Calculations on MgScBi [P4/nmm] with vdW-DF2 yield a volume of 27.9 Å³ per atom.

Calculations on Ba$_{3}$NaTa$_{4}$Ir$_{4}$ [No. 107] with PBEsol yield a density of states within about 0.4 eV of the Fermi level of 0.785 states/eV per atom.

Measurements on V3Ge (Pm-3n) find a = 4.759 Å (β-W type). With r2SCAN, we obtain for A15 V$_{3}$Ge [No. 223] a lattice constant a of 4.736 Å, a density of 7.046 g/cm³, a mean distance to the nearest neighbour of 2.438 Å, a shortest distance from Ge to its first shell of neighbours of 2.648 Å and a longest distance from Ge to its first shell of neighbours of 2.648 Å.

With r2SCAN+D3(BJ), we obtain for NaHTe [No. 129] an energy of formation of -0.47 eV per atom.

Calculations on Sn4GeSe5 [I4] with HSE06 yield a theoretical smallest direct gap of 0.661 eV.

Calculations on C$_{20}$H$_{16}$ [No. 2] (under 1.5 GPa pressure) with r2SCAN+D3(BJ) (remark: doubtful: the cell isn't fully relaxed) yield a mean electron mass of 3.53 electron masses.

Calculations on NiWAs$_{2}$ [No. 194] with HSE06 yield a lowest optical phonon at the zone centre (negative if imaginary) of 75.10 cm⁻¹.

With PET-MAD-S 1.6 (machine-learned potential), we obtain for CdYCu$_{4}$ [No. 216] a bulk modulus of 98 GPa.

Calculations on Ba2AcLaO4I2 [Pm] (Amm2 order with 76% unlike pairs) with r2SCAN yield a volume of 27.1 Å³ per atom.

With PBEsol+DMFT, we obtain for MnFeGe$_{2}$ [No. 123] ((100)-plane biaxial strain: -1.5%) a largest lasting moment of a d shell in the paramagnet of 0.679 μB, a largest instantaneous moment of a d shell of 2.017 μB and a mass enhancement of the quasiparticles of 1.633.

With MACE-MPA-0 (machine-learned potential), we obtain for LiTiPb$_{2}$O$_{6}$ [No. 87] a volume of 12.4 Å³ per atom.

Calculations on Sr3Pb5O8 [I4mm] with r2SCAN yield an energy of formation of -1.82 eV per atom.